DFT (r2SCAN) predicts that IrPSe (Pca21) has a total magnetic moment per atom of 0.00 μB/atom. DFT (r2SCAN) gives LaGeSb (#63) an E_form of -0.93 eV per atom. DFT (r2SCAN) predicts that Ni2CoTeO6 (R3) has a total magnetic moment per atom of 0.30 μB/atom. DFT (r2SCAN) predicts that Mn7O8 (#225) has a maximum atomic magnetic moment μ_max of 4.17 μB, a volume magnetization μ0M of 0.21 T and an E(lowest non-FM order) − E(FM) of -94.1 meV per magnetic atom.